Simulation summary

We ran r2SCAN+rVV10 on LuCl₃ (P6₃/m, no. 176) and found that its density is 4.84 g/cm³, its energy above competing phases is 46 meV/atom and its cohesive energy is 4.71 eV/atom. In the lab, LuCl3 (C2/m) shows a density of 3.98 g/cm³.